- Ti3Ni4Sb4 (I-42m), n-type carriers: HSE06+SOC 600 K Seebeck coefficient when doped to 1e+18 carriers per cubic centimeter -635 μV/K, 600 K Seebeck coefficient when doped to 1e+19 carriers per cubic centimeter -446 μV/K, 600 K Seebeck coefficient when doped to 1e+20 carriers per cubic centimeter -256 μV/K, 600 K Seebeck coefficient when doped to 1e+21 carriers per cubic centimeter -105 μV/K
- Na2MnGe2Se6 (I4/mcm), evaluated at temperature T = 300 K: r²SCAN+rVV10 frequency below which phonons contribute 50% of κ_L 27 cm-1, frequency below which phonons contribute 90% of κ_L 106 cm-1